Simulation summary

Compound	Symmetry	Case	Functional	Result
spinel MgAl2S4	-	(001)-plane biaxial strain: +1%	GGA-PBEsol	strain energy 0.897 meV atom⁻¹; avg. in-plane stress (+ = tension) 0.815 GPa
ordered Sc0.6Ga0.4N	C2/m	-	LDA	hole effective mass (harmonic mean over directions) 0.429 m₀
BiNbSe4	Cmmm	-	MACE-MPA-0 (machine-learned potential)	mean atomic volume 29 Å^3/atom
NaHgNiF6	P-31c	-	PBE+U	mean atomic volume 14 Å^3/atom
ordered Sn0.5Ge0.5Sb2Te4	-	freestanding sheet, both in-plane lattice constants changed by +2%	SCAN	computed direct band gap 0.698 eV
BaTiO3	Amm2	+2.4% biaxial strain in the (100) plane	revPBE	strain energy 3.953 meV atom⁻¹; avg. in-plane stress (+ = tension) 1.720 GPa
rhombohedral KNbO3	R3m	-	MACE-MPA-0 (machine-learned potential)	arithmetic mean of the Voigt and Reuss shear moduli 29.19 GPa; aggregate Young's modulus Y (VRH) 79.45 GPa; C11 177.6 GPa; C12 67.24 GPa; C13 44.93 GPa; C33 187.8 GPa
Co2Ni	Cm	+3% strain along the [001] axis, no transverse cell relaxation	r²SCAN	mean density of states in a window of roughly ±0.2 eV centred on EF 0.849 states/eV per atom; spin polarisation in the vicinity of the Fermi level -69.82 %; maximum local spin moment 1.925 μB; strain energy 9.502 meV atom⁻¹; uniaxial tensile stress (negative in compression) 9.464 GPa
Mg6S2Se3Te	P3m1	-	MACE-MPA-0 (machine-learned potential)	arithmetic mean of the Voigt and Reuss shear moduli 16.58 GPa; aggregate Young's modulus Y (VRH) 44.50 GPa; C11 70.86 GPa; C12 38.73 GPa; C13 32.01 GPa; C33 74.88 GPa
ScNbNi2	Pm	uniaxial strain ε = -1.5% along [001]	GGA-PBE	first-shell Ni bond distance (max.) 3.062 Å; average strain perpendicular to the loading direction 0.670 %
ordered Pb3CdS1.5Se2.5	Pm	-	GGA-PBEsol	hole effective mass (harmonic mean over directions) 0.254 m₀
LiAlTe2	R-3m	-	LDA	a 3.953 Å; lattice constant c 20.36 Å; ρ_calc 5.228 g/cm3; mean nearest-neighbour (NN) spacing 2.807 Å